Simulation summary

Formula	Space group	Case	Method	Remark	Relative reduction in κph (300 K) [%]	Defect-induced thermal resistivity at 300 K [m K/kW]
3C-SiC	F-43m	Fe on C's site, charge +2, 2 unpaired electrons, Fe relaxed off the site, like an interstitial beside a vacancy, no free-carrier scattering, 1e20 defects/cm³	PBEsol (partly with r2SCAN force constants) + T-matrix and Boltzmann transport	the same calculation in r2SCAN missed its lab check on dopants that give free carriers; the defect's scattering is probably a little low; leaves out scattering by the defect's spin or reorientation; may not be converged in the phonon mesh; from a small supercell, whose images affect the defect strongly; rough, as it relaxed to another structure than r2SCAN's; that move may be an artifact of one k-point; rough, as its distortion may be an artifact of one k-point; sensitive to a small gap between the defect's levels	69	4.7